Computed values

1. NiRh3 (space group Pmmm): DFT-r2SCAN occupation n_3d per Ni atom 8.7, barycentre of the filled part of the Ni 3d band referenced to the Fermi energy -2.16 eV, occupation n_4d per Rh atom 8.2, barycentre of the filled part of the Rh 4d band referenced to the Fermi energy -3.12 eV
2. TiMo5Si2 (space group P-4m2): DFT-r2SCAN occupation n_3d per Ti atom 3.0, barycentre of the filled part of the Ti 3d band referenced to the Fermi energy -2.11 eV, occupation n_4d per Mo atom 5.3, barycentre of the filled part of the Mo 4d band referenced to the Fermi energy -2.82 eV, occupation n_3p per Si atom 2.9, barycentre of the filled part of the Si 3p band referenced to the Fermi energy -4.08 eV
3. Rb2Pb2Se2S (space group C2/m): r²SCAN+rVV10 shifted to the HSE06 gap calculated absorption onset energy minus bandgap 0.48 eV, absorption threshold for vertical transitions at α = 10 μm⁻¹ 2.35 eV, α at 589 nm (direct transitions only) 3.6 per μm, η_max of an ideal 0.5 μm thick solar cell (direct transitions only) 17.7 %
4. GdH3 (space group P-3c1): DFT-r2SCAN average spin moment ms per Gd site including the moments it induces 7 μ_B